DFT results

Compound; Space group; Theory; Volume per atom [Å^3/atom]
Na3Bi2O6; P2/c; r2SCAN; 14.6